DFT results

## Sr2BN2I (space group P21/m)
DFT-r2SCAN results
crystal density: 3.91 g cm⁻³
ΔE vs. competing phases: -17 meV per atom
atomisation energy per atom: 4.93 eV per atom
experimental value: Sr2BN2I (monoclinic): density 3.936 g/cm³ (calculated from X-ray cell)